DFT results

Calculations on a surface Co atom (bonded to 9 Co, and to Mo of the adsorbate; level with the adsorbate-free surface's top heavy atom) beside reacted MoO2Cl2 (split into ClMoO2 (on Co) and Cl (on Co)) on clean Co(0001) (coverage 1.19 × 10¹⁴ cm⁻²) with PBEsol ΔSCF on r²SCAN+rVV10 geometries (remark: its lab check passed, but had no case like this; other products may be lower; about the mean of a spin-split line) yield a Co 2p3/2 binding energy shift relative to the substrate peak of 0.09 eV.